Computed values

GaHf2 [I4/mcm], (211) face; r2SCAN+rVV10; specific surface energy 2.18 J m-2
PtAcCaGe [Amm2], (013) face; r2SCAN meta-GGA; specific surface energy 0.93 J m-2
GaAuO2 [R-3m], (11-20) face; r2SCAN+rVV10; specific surface energy 1.40 J m-2
PtPdSr2 [Fm-3m], (111) face; DFT (PBE); specific surface energy 0.71 J m-2
La7Ac2In3N3 [Cmmm], (010) surface, another cut; DFT (PBE); specific surface energy 0.94 J m-2
Ga2LiTe4 [P-3m1], (0001) face; r2SCAN meta-GGA; specific surface energy 0.03 J m-2
CdRh2Ge [P4/mmm], (102) face; r2SCAN meta-GGA; specific surface energy 1.28 J m-2
KH4F5 [P4/nbm], (101) face; r2SCAN+rVV10; specific surface energy 0.25 J m-2
Ba3GeO [Pm-3m], (110) surface; DFT (PBE); specific surface energy 0.32 J m-2
In3Zr [I4/mmm], (110) face; r2SCAN+rVV10; specific surface energy 1.34 J m-2
NiTh [P21/m], (101) face, no spin; DFT (PBE); specific surface energy 1.22 J m-2
CuCaN [P42/mmc], (001) face; r2SCAN meta-GGA; specific surface energy 1.33 J m-2